Computed values

Neutral interstitial lithium in 1T-titanium diselenide [#164] (27-atom cell, Ti-rich) was studied in vdW-DF (remark: doubtful: it includes the strain energy of another functional's geometry), where its formation enthalpy equals -1.14 eV.
Within DFT (PBEsol), a tin substitutional on mercury in CsHg₂ [#227] (25% Sn) (remark: doubtful) is found to have a density of states N(E) averaged over approximately EF ± 0.4 eV of 0.403 states/eV per atom.
TiMoSi₄ [#22] was studied in DFT-LDA, where its cell volume per atom equals 13.3 Å³ per atom.
A neutral silicon-on-germanium antisite (6-fold site) in Ge₄SnSiN₈ [#160] (28-atom cell) was studied in r2SCAN meta-GGA, where its calculated largest energy gap near the Fermi level equals 1.772 eV and its calculated energy of the lowest unoccupied state relative to the highest occupied state equals 1.772 eV.